{"compound": "Sr4Zr3PbO12", "space_group": "Im-3m", "method": "r2SCAN meta-GGA", "remark": "without LO-TO splitting", "highest Γ-point phonon frequency [cm⁻¹]": 817}